{"formula": "SnPbO3", "sg": "R-3c, #167", "case": "under 6 GPa", "xc": "OFR2", "remark": "doubtful: it includes the strain energy of another functional's geometry", "enthalpy relative to the Fd-3m structure [meV/atom]": -154.4}